Computed values

When LaSeTeTl (11-20) [R3m] (8.9 Å thick) is calculated with DFT-LDA, the ionization potential is 4.81 eV. We ran r2SCAN+rVV10 on ordered Cd0.8Hg0.2O (001) [I4/m] (9.4 Å thick) (remark: doubtful: the average over energy may be far from the value at the Fermi level itself, and can even change the other way) and found that its density of states within about 0.2 eV of the Fermi level is 0.280 states/eV per atom. When In2S5SeY2 [Cm] is calculated with PET-MAD-S 1.6+D3(BJ) (machine-learned potential), the volume is 26.1 Å³ per atom. We ran DFT (PBEsol) on a neutral missing Mn atom (V_Mn) (site 1 of 2) in Mn3Rb2Se4 [Ibam] (36-site supercell) (remark: not the ground state) and found that its net spin moment of the cell is 53 μB and its largest spin moment on one atom is 4.269 μB. When AsGaInP (010) [Pmm2] (14.2 Å thick) is calculated with PET-OMAD-S (machine-learned potential), the surface energy is 0.65 J/m². We ran DFT (r2SCAN) on a neutral Cu-on-Si antisite defect (Cu_Si) in Cu6InSi [Pmm2] (vs. pure elements, 32 atoms/cell) and found that its defect formation energy is 0.32 eV. When AuPSr [P-6m2] is calculated with r2SCAN-L, the density of states within about 0.4 eV of the Fermi level is 0.172 states/eV per atom. We ran r2SCAN+SOC on Ge on the Sb site (Ge_Sb) in RuSbZr [F-43m] (sublattice concentration 1/8) and found that its substitution energy is 1.02 eV. When CuInRhZr [F-43m] is calculated with MS-PBEl (remark: doubtful: it includes the strain energy of another functional's geometry), the energy of formation is -0.51 eV per atom. We ran DFT (r2SCAN) on Te on the S site (Te_S) (site 2 of 4) in HfS2Se2Ti [P3m1] (sublattice concentration 1/12) (remark: doubtful: it includes the strain energy of another functional's geometry) and found that its substitution energy is 1.50 eV. We ran rev-vdW-DF2 on Mo2NbSe5Te3Ti [Pm] and found that its volume is 22.9 Å³ per atom. We ran DFT (PBEsol) on KLiO2Zn (100) [C2/m] (9.3 Å thick) and found that its surface energy is 0.61 J/m². When Pb on the In site (Pb_In) (site 2 of 4) in As2In7P5 [I-4m2] (sublattice concentration 1/14) is calculated with DFT-LDA (remark: doubtful: it includes the strain energy of another functional's geometry), the substitution energy is 1.26 eV. When NiPtZn3 (001) [C2/c] (4.3 Å thick) is calculated with r2SCAN+rVV10, the work function is 4.68 eV. When Cs2FeNiC6N6 [Fm-3m] is calculated with r2SCAN+rVV10, the largest spin moment on one atom is 1.707 μB. We ran hybrid DFT (HSE06) on a neutral P-on-Sb antisite defect (P_Sb) in AlGa3P3Sb [Pmm2] (32-site supercell) and found that its calculated widest gap near the Fermi level is 1.456 eV and its calculated gap between filled and empty levels is 1.456 eV. When monoclinic Ga2S3 is calculated with r2SCAN+D4, the calculated widest gap near the Fermi level is 2.379 eV and the calculated gap between filled and empty levels is 2.379 eV. In experiments on Ga2S3 (Cc), the band gap is 3.2 eV. When MoMnGaN [P-3m1] is calculated with HSE12, the largest spin moment on one atom is 3.231 μB. We ran PET-OMat-S (machine-learned potential) on Ge on the C site (Ge_C) (next to 1 H) in LiC2HO2 [P-1] (sublattice concentration 1/12) and found that its substitution energy is 2.31 eV. We ran AM05 on BiCa2MnO6 [C2/m] and found that its net moment is 0.29 μB per atom. We ran DFT-LDA on A15 AuV3 and found that its density of states within about 0.4 eV of the Fermi level is 1.442 states/eV per atom. When the (010) surface of Sr2ScNbO6 [P21/c] (5.7 Å film) is calculated with HSE03, the electron affinity is 1.37 eV. We ran LAK on GeMgSb2 [I-42d] (remark: doubtful: it includes the strain energy of another functional's geometry) and found that its energy of formation is -0.12 eV per atom. We ran DFT (r2SCAN) on Ti substituting for Sn in Pd6SnTe2 [Cm] (1 in 4) and found that its lattice constant a is 5.720 Å, its lattice constant b is 5.720 Å, its lattice constant c is 10.74 Å, its mean distance from the doped site to its 12 nearest neighbours is 2.772 Å and its change in volume per atom is -0.829 %.